r²SCAN+rVV10 run on monoclinic In3BiS6 (10-1) (space group P2_1/m, #11), S-terminated, with S and In beneath, from the bulk band edges finished: electron affinity = 4.91 eV